crystal	case	functional	remark	result
reaction Mo((CH3)3CN)2(N(CH3)2)2* + H* → Mo((CH3)3CN)2(N(CH3)2)* + HN(CH3)2* on Si-terminated Mo3Si(110)	-	rev-vdW-DF2	a lower path, on which other bonds change too, may exist	TS Mo···N distance (bond cleavage) 3.67 Å; N···H distance in the TS geometry (bond making) 1.52 Å; magnitude of the imaginary frequency at the transition state in the rigid-slab approximation 1248 1/cm; net Bader charge of the adsorbate at the transition state -1.18 e; zero-point energy correction to the forward activation energy -0.13 eV
polar Pca2₁ phase of HfO<sub>2</sub> with 12.5 cat.% Bi and compensating vacancies on 3.12% of O sites	cell and ions relaxed to zero stress, single Hf<sub>28</sub>Bi<sub>4</sub>O<sub>62</sub> SQS cell	r2SCAN+rVV10	-	density 10.301 g/cc; effective infrared-active mode frequency 284 1/cm
amorphous InGaZnO4	O atom (bonded to 3 In and 1 Ga; 3.37 Å from the defect) at an O vacancy holding one H (charge +1; as H on metal; the missing O was bonded to 3 In and 1 Ga; nearest metals In at 2.1 Å, In at 2.2 Å, Ga at 2.3 Å, In at 2.3 Å and Ga at 3.3 Å)	DFT (r2SCAN)	such values missed their lab check; a learned potential made the glass	¹⁷O quadrupole coupling constant (C_Q) -2.04 MHz; EFG asymmetry parameter η 0.65
amorphous In-Ga-Zn-O (In:Ga:Zn = 3:1:1)	-	DFT (r2SCAN)	a learned potential made the glass	fraction of 4-fold coordinated In atoms 2 %; fraction of 5-fold coordinated In atoms 44 %; fraction of 6-fold coordinated In atoms 53 %; fraction of 7-fold coordinated In atoms 1 %